Simulation summary

| crystal | symmetry | case | functional | remark | result |
|---|---|---|---|---|---|
| monoclinic TiGe2O6 | C2 | - | r2SCAN | - | CBM effective mass 1.65 m_e |
| trigonal ordered CdCl1.5Br0.5 | P3m1 | Se(Br) center, 1 of 4 replaced | PBE+D3(BJ) | doubtful: the moment doesn't fit the electron count, so bands are partly filled on this k-mesh | net spin magnetic moment per cell 0.778 μB; highest spin moment of any atom 0.347 μB |
| orthorhombic tungsten(IV) telluride | - | nanosheet, layer count 1 | r2SCAN+D3(BJ) | - | cleavage energy 0.42 J m⁻² |
| litharge (plumbous oxide) | - | nanosheet, 2 ML | r2SCAN+rVV10 | - | ionization energy 4.48 eV |